Computed values

At the r2SCAN+rVV10 level, the rutile polymorph of TiO2 ((111) film strained to 25% of the lattice mismatch with MoO2, space group C2/c, ideal rutile axes with a ≤ b) (remark: not checked against measurements) shows a lattice constant a of 4.619 Å, a lattice constant b of 4.619 Å, a lattice constant c of 2.943 Å, a volume per formula unit of 31.38 Å³ and a largest deviation of a cell angle from 90° of 0.8 degrees.
At the r2SCAN+rVV10 level, polar o-ZrO2 with 6.25% of the cations replaced by Si (biaxially strained (+1%) (111) film, single Zr30Si2O64 SQS, coherent polarization reversal through the tetragonal structure) (remark: the polar phase is strongly distorted) shows a volume per cation site (at the transition state) of 33.72 Å³ and a calculated band gap (at the transition state) of 4.5 eV.